DFT results

When the (001) surface of FeGa5 (space group I4/mcm) (ending in half a plane of Ga over 2 Ga) is calculated with DFT (r2SCAN), the surface energy is 1.0 J/m².
We ran DFT (r2SCAN) on the (0001) surface of NiAs-type NiTe (outermost layer a half-occupied layer of Te, subsurface Ni) and found that its surface energy is 0.5 J/m².
We ran DFT (r2SCAN) on the (010) surface of LiH₂AsO₄ (space group Pna2₁) (outermost layer Li, subsurface 2 O) and found that its surface energy is 0.4 J/m².
We ran DFT (r2SCAN) on the (001) surface of cristobalite-type GeO₂ (space group P4₁2₁2) (outermost layer O, subsurface Ge) and found that its surface energy is 1.7 J/m².
When the (101) surface of SmRh2B2C (space group I4/mmm) (ending in half a plane of Sm over Rh) is calculated with DFT (r2SCAN), the surface energy is 2.1 J/m².
When the (01-111) surface of rhombohedral As₂Te₃ (outermost layer Te, subsurface As) is calculated with r2SCAN+rVV10, the surface energy is 0.3 J/m².
When the (10-11) surface of Mn3Fe2Si3 (space group P63/mcm) (ending in Mn over FeSi) is calculated with DFT (r2SCAN), the surface energy is 2.1 J/m².
We ran r2SCAN+rVV10 on the (0001) surface of Y₃As₂Te (space group P-3m1) (outermost layer a half-occupied layer of Te, subsurface Y) and found that its surface energy is 1.2 J/m².
We ran DFT (r2SCAN) on the (11-20) surface of wurtzite GaAs (space group P63mc) (ending in GaAs over GaAs) and found that its surface energy is 0.6 J/m². Measurements on GaAs (zinc-blende, F-43m) find a surface energy of 0.86 J/m² ((110) face).
When the (112) surface of La-Rh-Ga compound LaRh₂Ga₂ (space group P4/nmm) (outermost layer RhGa, subsurface La₂Rh₂Ga₂) is calculated with DFT (r2SCAN), the surface energy is 1.3 J/m².
When the (0001) surface of SiAsTe₃ (space group R-3) (outermost layer 3 Te, subsurface Si) is calculated with r2SCAN+rVV10, the surface energy is 0.2 J/m².
We ran DFT (r2SCAN) on the (010) surface of Rb₂Ga₂O(BO₃)₂ (space group P2₁/c) (outermost layer O, subsurface 2 O) and found that its surface energy is 0.8 J/m².
When the (10-10) surface of BeO (beryllium oxide) (space group P6₃/m) (outermost layer BeO, subsurface Be) is calculated with DFT (r2SCAN), the surface energy is 0.8 J/m².
We ran DFT (r2SCAN) on the (111) surface of Y-Mg-Au compound YMgAu₂ (space group Fm-3m) (outermost layer a half-occupied layer of Mg, subsurface Au) and found that its surface energy is 1.1 J/m².
We ran DFT (r2SCAN) on the (001) surface of ThCr2Si2-type LaCo2Si2 (space group I4/mmm) (ending in half a plane of La over Si) and found that its surface energy is 1.5 J/m².
We ran DFT (r2SCAN) on the (102) surface of berthierite (FeSb₂S₄) (outermost layer Sb, subsurface S) and found that its surface energy is 0.2 J/m².